DFT results

At the LDA level, LuNiBi (space group F-43m) (on the lattice of LuNiSb) shows a maximum atom-resolved spin moment of 0.000 Bohr magnetons.